First-principles data

## HfN(10-10) [P63/mmc, hexagonal], 8.1 Å thin film
HISS results
remark: doubtful: it includes the strain energy of another functional's geometry
surface energy per unit area: 2.21 J/m²

## K2AuAgO4 [Amm2], (010) surface, 4.3 Å film
DFT-LDA results
remark: doubtful: it includes the strain energy of another functional's geometry
surface energy per unit area: 0.27 J/m²

## NiAgCu5 [I4mm], (100) surface, 3.9 Å film
hybrid DFT (HSE06) results
remark: doubtful: it includes the strain energy of another functional's geometry
surface energy per unit area: 1.28 J/m²

## Rb2PdF3Br(110) [Amm2, orthorhombic], 7.2 Å thin film
vdW-DF-C09 results
remark: doubtful: it includes the strain energy of another functional's geometry
surface energy per unit area: 0.39 J/m²

## IrRh3(100) [I4/mmm, tetragonal], 3.8 Å thin film
r2SCAN+SOC results
surface energy per unit area: 2.69 J/m²

## MgHg2ZnTe4(11-20) [R3m, rhombohedral], 4.5 Å thin film
r2SCAN+D4 results
remark: doubtful: it includes the strain energy of another functional's geometry
surface energy per unit area: 0.26 J/m²

## SrCa3Zn2 [P4mm], (110) surface, 7.9 Å film
BLYP results
remark: doubtful: it includes the strain energy of another functional's geometry
surface energy per unit area: 0.54 J/m²

## Ta2Ir2AlSb(110) [I-42d, tetragonal], 8.6 Å thin film
HSEsol results
remark: doubtful: it includes the strain energy of another functional's geometry
surface energy per unit area: 2.60 J/m²

## V2O3 [R-3], (11-20) surface, 4.8 Å film
PET-OMat-S (machine-learned potential) results
surface energy per unit area: 1.26 J/m²

## CoCrO4(110) [Cmcm, orthorhombic], 8.9 Å thin film
hybrid DFT (HSE06) results
surface energy per unit area: 1.54 J/m²

## TaNb2Al(110) [P4/mmm, tetragonal], 4.8 Å thin film
DFT (PBEsol) results
surface energy per unit area: 2.26 J/m²

## Rb2PdPtO4(010) [Amm2, orthorhombic], 4.9 Å thin film
DFT (PBEsol) results
surface energy per unit area: 0.16 J/m²

## CsPbTlBr6(11-20) [P312, trigonal], 3.8 Å thin film
hybrid DFT (HSE06) results
surface energy per unit area: 0.07 J/m²

## Si2CGe(100) [Fmm2, orthorhombic], 12.2 Å thin film
DFT (PBEsol) results
surface energy per unit area: 1.07 J/m²

## Mg2YIn3(100) [Cmmm, orthorhombic], 6.8 Å thin film
hybrid DFT (HSE06) results
remark: doubtful: it includes the strain energy of another functional's geometry
surface energy per unit area: 0.85 J/m²

## La3ZnIn2(11-20) [P-3m1, trigonal], 8.1 Å thin film
N12 results
remark: doubtful: it includes the strain energy of another functional's geometry
surface energy per unit area: 0.86 J/m²

## La2ScAg [P4mm], (110) surface, 5.0 Å film
DFT (r2SCAN) results
surface energy per unit area: 0.80 J/m²

## CdGe2O5(100) [P-1, triclinic], 9.7 Å thin film
DFT-LDA results
remark: doubtful: it includes the strain energy of another functional's geometry
surface energy per unit area: 1.34 J/m²

## RhPdZnAl [P4mm], (110) surface, 6.4 Å film
DFT (PBEsol) results
surface energy per unit area: 1.75 J/m²

## orthorhombic CoSe2(010) [Pnnm, orthorhombic], 11.4 Å thin film
DFT (PBEsol) results
surface energy per unit area: 0.52 J/m²

## BaZnIn4 [Cmcm], (110) surface, 9.0 Å film
HSE12s results
remark: doubtful: it includes the strain energy of another functional's geometry
surface energy per unit area: 0.52 J/m²

## NaAuC2(110) [P4/mmm, tetragonal], 7.9 Å thin film
DFT (r2SCAN) results
surface energy per unit area: 0.22 J/m²

## InAl2P2As(10-10) [P63mc, hexagonal], 10.4 Å thin film
DFT (r2SCAN) results
surface energy per unit area: 0.65 J/m²

## TiNbVIr [F-43m], (110) surface, 6.5 Å film
MACE-MPA-0 (machine-learned potential) results
surface energy per unit area: 2.31 J/m²